First-principles data

| compound | symmetry | case | theory | remark | result |
|---|---|---|---|---|---|
| (010)-oriented GaAl2As3 surface | #44 | slab thickness = 12.1 Å | PBEsol | - | average nearest-neighbour interatomic distance 2.449 Å; film thickness (nucleus to nucleus) 10.57 Å; shortest interatomic distance 2.432 Å |
| germanium monohydride | #164 | 2D slab, layer count 2 | MS2 | - | electron affinity (EA) 3.43 eV |
| (11-20)-oriented SnGe2SeTe2 surface | #156 | slab thickness = 6.2 Å | LDA | - | ionisation energy 4.78 eV |
| (11-20)-oriented magnesium tin nitride surface | #156 | slab thickness = 6.8 Å | HSE06 | - | ionisation energy 5.90 eV |
| ordered Mg0.75Zn0.25S | #187 | - | PBEsol | - | a-axis length 4.220 Å; c-axis lattice parameter 10.57 Å |
| (100)-oriented Li2AgSb surface | #63 | slab thickness = 4.0 Å | PBE+D3(BJ) | - | electron affinity (EA) 2.63 eV |
| HfZrTi2W8 | #156 | neutral Zr on the Ti site (ZrTi) (next to 1 Hf, 3 Ti and 12 W), simulation box of 36 atoms | PBE | - | average outward breathing displacement of the defect's nearest neighbours 0.017 Å; maximum host-atom displacement 0.022 Å |
| (11-20)-oriented InAl2N2As surface | #156 | slab thickness = 5.2 Å | LDA | doubtful: the gap is so narrow that the bands may be crossed or inverted | calculated energy gap 0.10 eV |